| compound | space group | system | functional | remark | result |
|---|---|---|---|---|---|
| TiHgO₂Cl₂ | - | 2D form | DFT-HSE06 | doubtful | VBM depth below vacuum 8.58 eV |
| Pb₂Ag₅O₆ | P-31m, trigonal | v_{O}[0] defect, calculated in a cell of 26 atoms | DFT-PBE | - | mean outward displacement of first-shell atoms from the defect site -0.092 Å; largest atomic shift in the host crystal 0.400 Å |
| In₄AgNi₃Co₃Pd | Pm, monoclinic | - | DFT-PBE | - | total magnetic moment per atom 0.36 μB/atom |
| SnCdSc | P-62m, hexagonal | - | DFT-PBE | doubtful: it includes the strain energy of another functional's geometry | ΔEf -0.28 eV/atom |
| rock-salt AgBr(0 0 1) surface | Fm-3m, cubic | thickness t = 11.7 Å | DFT-PBE | - | nearest-neighbor distance averaged over all atoms 2.861 Å; separation of the film's two opposite outermost atomic planes 8.940 Å; minimum atomic pair distance r_min 2.828 Å |
| SnZrHf₂O₈ | P1, triclinic | - | DFT-PBEsol | - | ΔEf -3.15 eV/atom |
| zinc-blende HgTe(1 1 0) surface | - | thickness t = 11.5 Å | DFT-PBEsol | - | E_surf 0.20 J/m^2 |
| BaSr2Ti3O9 | P-3m1 | V substituting for Ti (site 2 of 2), 1 in 6 | DFT-PBEsol | doubtful | total spin magnetic moment of the cell 0.500 μB; maximum site-projected spin moment 0.334 μB |
| ZnSnBr6 | R3 | sheet, 3 layers | PBE+D3 | - | computed band gap 1.66 eV |
| Cr₂MnS₄ | Fd-3m, cubic | Sᵢ[0] defect, calculated in a cell of 28 atoms | DFT-PBE | - | total spin magnetic moment of the cell 4 μB; maximum site-projected spin moment 4.221 μB |
| ordered MnP₀.₅As₀.₅(0 1 0) surface | Pmc2₁, orthorhombic | thickness t = 17.7 Å | DFT-PBEsol | - | total magnetic moment per atom 0.84 μB/atom |
| ordered PbS₀.₈Te₀.₂ | I4/m, tetragonal | v_{Pb}[0] defect (next to 4 S and 2 Te), calculated in a cell of 30 atoms | rVV10 | - | computed widest band gap in the vicinity of the Fermi level 0.563 eV; computed electronic gap between occupied and empty levels 0.000 eV |